Simulation summary

* Sc3SiTe2 [C2/m]: GAM density of states within about 0.4 eV of the Fermi level 0.411 states/eV per atom
* antiperovskite La3InN [Pm-3m], neutral La vacancy, 40-atom cell: LAK density of states within about 0.4 eV of the Fermi level 0.500 states/eV per atom
* In₄GaAlSb₆ [C2, #5]: r2SCAN+rVV10+SOC density of states within about 0.4 eV of the Fermi level 0.376 states/eV per atom
* FeRu$_5$Sc$_6$ [Immm, No. 71], neutral scandium on the ruthenium site (site 2 of 3), supercell size: 24 atoms: MGGAC density of states within about 0.4 eV of the Fermi level 0.599 states/eV per atom, spin polarisation near the Fermi level -14.40 %, net spin moment of the cell 2.859 μB, largest spin moment on one atom 2.188 μB
* ZnAuPd$_2$ [P4/mmm, No. 123], mercury substitutional on gold, sublattice concentration 1/8: DFT-r2SCAN density of states within about 0.4 eV of the Fermi level 0.246 states/eV per atom
* Mn5Si3-type Y$_5$Si$_3$, cadmium substitutional on silicon, dopant: Cd, 8.33%: DFT-r2SCAN density of states within about 0.4 eV of the Fermi level 0.631 states/eV per atom
* Be2Ru [P63/mmc], neutral Be vacancy (site 2 of 2), 36-atom cell: DFT (LDA) density of states within about 0.4 eV of the Fermi level 0.634 states/eV per atom
* MoHfN [P3m1, No. 156], neutral vacancy on the molybdenum sublattice, supercell size: 27 atoms: SCAN+rVV10 density of states within about 0.4 eV of the Fermi level 0.364 states/eV per atom
* Ir$_3$Zr$_5$ [P6$_3$/mcm, No. 193]: BEEF-vdW density of states within about 0.4 eV of the Fermi level 0.887 states/eV per atom
* ordered Zr$_{0.5}$Ti$_{0.5}$N [I4$_1$/amd, No. 141], neutral zirconium on the titanium site, supercell size: 32 atoms: HSE03 density of states within about 0.4 eV of the Fermi level 0.355 states/eV per atom
* Sn$_2$ScLa$_9$ [P4/mmm, No. 123], neutral lanthanum self-interstitial, supercell size: 24 atoms: DFT-HSE06 density of states within about 0.4 eV of the Fermi level 0.877 states/eV per atom
* TaNb2WS8 [R3m], neutral S vacancy (site 6 of 8), 36-atom cell: SCAN+rVV10 density of states within about 0.4 eV of the Fermi level 0.469 states/eV per atom